Calculated properties

Crystal; System; Functional; Remark; Integrated IR absorption intensity per cell, polarised along the surface normal [km/mol]
OH-terminated α-cristobalite SiO2(101) with 4.9 single Si-OH groups per nm²; "band of the bend of OH bonded to Si (mixed with the motion of the slab's own bonds; Si-O stretch of OH bonded to Si; 2 modes per cell) at the reacting site before the step O-HfCl3* + H2O2 → O-HfCl2(OOH)* + HCl (earlier: HfCl4 binds at O-H and loses Cl as HCl), in-plane cell area of 1.6 nm²"; r²SCAN+rVV10; "not checked against measurements; less sure, as it couples to atoms that were held"; 140